DFT results

harmonic transition-state theory on rev-vdW-DF2 run on Ir(CH2CHCH2)* + H* -> Ir* + CH3CHCH2* on iridium(100) (remark: this method missed its lab check on barriers; the saddle is only one stage's, and another may be higher; DFT didn't follow the whole path; an earlier saddle may be higher) finished: lg(k_f/s⁻¹) at 200 °C, site-normalised, unit coverages = 1.0, lg(k_f/s⁻¹) at 300 °C, site-normalised, unit coverages = 3.0, lg(k_f/s⁻¹) at 400 °C, site-normalised, unit coverages = 4.5, log10 of the reverse reaction rate per site in s⁻¹ at unit coverages and 300 °C = 8.3
HISS run on ZrSiO4 [I41/amd], La on Zr's site, net spin 1 μB at charge 0 and 0 μB at charge -1 (remark: the carrier changes its orbital on the way; from an extrapolated curve; such barriers missed their lab check, and real ones can be far lower) finished: classical thermal barrier for hole capture from the 1D configuration-coordinate model, starting charge state -1 = 0.07 eV